{"formula": "ZrTeSe", "sg": "P3m1", "xc": "r²SCAN+rVV10", "theoretical layer band gap [eV]": 0.13, "theoretical layer least direct gap [eV]": 0.67, "theoretical layer band gap with spin-orbit coupling [eV]": 0.00}
{"formula": "Ge3As2Te6", "sg": "R-3m", "xc": "HSE06", "theoretical layer band gap [eV]": 0.46}
{"formula": "C7H5KOS", "sg": "C2/c", "xc": "HSE06", "theoretical layer band gap [eV]": 3.53}
{"formula": "Sb2O3 (antimony(III) oxide)", "sg": "C2/m", "xc": "HSE06", "theoretical layer band gap [eV]": 4.37}
{"formula": "FeSbO2At", "sg": "P21/m", "xc": "HSE06", "theoretical layer band gap [eV]": 2.10}
{"formula": "InTe (indium monotelluride)", "sg": "C2/m", "xc": "r²SCAN+rVV10", "theoretical layer band gap [eV]": 1.84, "theoretical layer least direct gap [eV]": 1.84, "theoretical layer band gap with spin-orbit coupling [eV]": 1.74}
{"formula": "La6Co2Pt", "sg": "P-31m", "xc": "r²SCAN+rVV10", "theoretical layer band gap [eV]": 0.00}
{"formula": "Re2O5(SO4)2", "sg": "Pba2", "xc": "r²SCAN+rVV10", "theoretical layer band gap [eV]": 2.85, "theoretical layer least direct gap [eV]": 2.86}